compound & case & functional & remark & solute binding energy relative to a substitutional site in bulk Mo, negative if bound [eV] \\
\hline
Mo Σ5 (001) twist GB (bcc) with Bi & replacing the most tightly squeezed molybdenum atom, one solute atom for every 0.99 nm² & DFT-r2SCAN & this method missed its lab check & -0.44 \\